When a 2D slab of AlGe₂SbSe₅ [P3m1] (1 layer thick) is calculated with LDA+SOC (remark: doubtful), the ionisation energy is 5.85 eV. When a 2D slab of GaInSSe [P6₃mc] (1 layer thick) is calculated with rev-vdW-DF2 (remark: doubtful), the ionisation energy is 6.08 eV. We ran PBEsol on a (0001)-oriented rhombohedral antimony surface (3.7 Å slab) and found that its ionisation energy is 5.11 eV. When a (0 0 1)-oriented ordered Hf₀.₅Zr₀.₅O₂ surface [P2₁] (10.4 Å slab) is calculated with WC, the ionisation energy is 4.31 eV.